CaV2O6 [C2/m], C substituting for O (site 3 of 3), 1 in 18
functional: DFT (r2SCAN)
remark: doubtful: differences from other cells or methods may come from unequal k-meshes, smearings or other settings
largest spin moment on one atom: 0.923 μB